Formula & Symmetry & Case & Functional & Remark & Result \\
\hline
Co (cobalt) & P6_3/mmc & fully relaxed (11-20)[0001] shear deformation & DFT-PBEsol & past the first instability in PBEsol & lowest vibrational frequency of a small supercell strained 12.2% in shear (rigid translations removed, imaginary shown as negative) 1.34 THz; lowest vibrational frequency of a small supercell strained 14% in shear (rigid translations removed, imaginary shown as negative) -0.49 THz \\
clean β-Si3N4(0001) surface & - & O atom (in CHO; bonded to C, and to Si of the surface) of reacted HCOOH (split into OH (on Si) and CHO (on N and Si)), adsorbed at a surface density of 0.67 × 10¹⁴ per cm² & PBEsol ΔSCF on r²SCAN+rVV10 geometries & its lab check passed, but had no case like this; the surface is metastable, as it has a lower form; other products may be lower; less sure, as electrons probably drifted into a level that the hole pulls down & O 1s core ionization energy (relative to the vacuum level of the surface with no adsorbate, calibrated using one experimental peak) 539.07 eV \\